Computed values

With rev-vdW-DF2, we obtain for the band of the bend of SiH bonded to two Cl and Si (2 modes per cell) at the reacting site after the step SiHCl3(g) → SiHCl2* + Cl* (at two neighbouring top atoms (bare Si and bare Si)) on otherwise H-covered Si(111) (1.2 nm² cell) (remark: not checked against measurements; the product may have lower forms) an infrared band strength per cell for out-of-plane polarisation of 52 km/mol.
Calculations on the band of the bend of CH bonded to two C and Hf (the 2nd highest in wavenumber of 6 such; 2 modes per cell) at the reacting site after the step O-H* + HfCp2Cl2 → O-Hf(C5H5)2Cl* + HCl on α-cristobalite SiO2(101) with 4.9 single silanols per nm² (1.6 nm² cell) with DFT (PBEsol) (remark: not checked against measurements; the product may have lower forms; rough, from few k-points) yield an in-plane infrared intensity I_x + I_y per cell of 1.4 km/mol.
With DFT (PBEsol), we obtain for the band of the symmetric Rh-O stretch of OH bonded to three Rh (one mode per cell) at the reacting site after the step H2O → OH* + H* (H2O dissociates at a bond to H) on adsorbate-free Rh(111) (1.0 nm² cell) (remark: not checked against measurements; the product may have lower forms) an infrared band strength per cell for out-of-plane polarisation of 1.6 km/mol.
With r2SCAN+rVV10, we obtain for the band of the antisymmetric In-C stretch of CH3 bonded to In (one mode per cell) at the reacting site after the step InMe3 → InMe2* + Me* on adsorbate-free Ru(0001) (1.0 nm² cell) (remark: not checked against measurements; the product may have lower forms) an infrared band strength per cell for out-of-plane polarisation of 0.0 km/mol.
With DFT (PBEsol), we obtain for the band of the N-H stretch of hydrogen-bonded NH2 bonded to Hf and Si (the lower in wavenumber of 2 such; one mode per cell) at the reacting site before the step N-H* + N-Hf(NH2)3* → (N)2Hf(NH2)2* + NH3 (earlier: HfCl4 binds at N-H and loses Cl as HCl, then NH3 replaces the grafted group's Cl with NH2, releasing HCl (three times)) on β-Si3N4(0001) with 6.0 NH2 and 6.0 NH per nm² (1.5 nm² cell) (remark: not checked against measurements; rough, from few k-points) an in-plane infrared intensity I_x + I_y per cell of 490 km/mol.
Calculations on the band of the bend of CH bonded to two C and two W (mixed with the bend of CH bonded to two C and W; C-C stretch of CH bonded to two C and W; the 3rd highest in wavenumber of 5 such; 2 modes per cell) at the reacting site after the step RuCp2 → Ru(C5H5)* + C5H5* on bare W(110) (1.1 nm² cell) with DFT (PBEsol) (remark: not checked against measurements; the product may have lower forms) yield an infrared band strength per cell for out-of-plane polarisation of 0.7 km/mol.
Calculations on the band of the rock of AsH2 bonded to Ge (one mode per cell) at the reacting site after the step AsH3(g) → AsH2* + H* (at the two atoms of one dimer (bare Ge and bare Ge)) on Ge(001)-2×1 surface without adsorbates (2.6 nm² cell) with rev-vdW-DF2 (remark: not checked against measurements; the product may have lower forms) yield an infrared band strength per cell for out-of-plane polarisation of 1.4 km/mol.
With DFT (PBEsol), we obtain for the band of the umbrella of CH3 bonded to N (mixed with the antisymmetric deformation of CH3 bonded to N; 7 modes per cell) at the reacting site after the step Hf(NMe2)4 → Hf(NMe2)3* + NMe2* on adsorbate-free Ir(111) (1.0 nm² cell) (remark: not checked against measurements; the product may have lower forms) an infrared band strength per cell for out-of-plane polarisation of 1.6 km/mol.
Calculations on the band of the antisymmetric deformation of CH3 bonded to C (8 modes per cell) at the reacting site after the step SiH3(NiPr2) → SiH3* + NiPr2* on adsorbate-free Mo(110) (1.1 nm² cell) with rev-vdW-DF2 (remark: not checked against measurements; the product may have lower forms) yield an infrared band strength per cell for out-of-plane polarisation of 19 km/mol.
With r2SCAN+rVV10, we obtain for the band of the rock of NH2 bonded to two Hf (2 modes per cell) at the reacting site before the step N-H* + MoO2Cl2 → N-MoO2Cl* + HCl on aminated monoclinic HfO2(001) with 3.8 bridging NH2 and 3.8 bridging OH per nm² (1.1 nm² cell) (remark: not checked against measurements) an infrared band strength per cell for out-of-plane polarisation of 1.9 km/mol.
Calculations on the band of the rock of CH3 bonded to Si (the highest in wavenumber of 4 such; one mode per cell) at the reacting site after the step SiMe3(NMe2) → SiMe3* + NMe2* on bare InP(110) (1.5 nm² cell) with DFT (PBEsol) (remark: not checked against measurements; the product may have lower forms) yield an infrared band strength per cell for out-of-plane polarisation of 0.1 km/mol.
With HSE06-D3(BJ), we obtain for the band of the rock of CH3 bonded to N (mixed with the antisymmetric N-C stretch of CH3 bonded to N; the lower in wavenumber of 2 such; 12 modes per cell) at the reacting site after the step Hf(NMe2)4 → Hf(NMe2)3* + NMe2* on bare (10-10) facet of AlN (0.9 nm² cell) (remark: not checked against measurements; this method's intensities are noisy here, and weak ones by twofold or more; the product may have lower forms) an infrared band strength per cell for out-of-plane polarisation of 4.3 km/mol.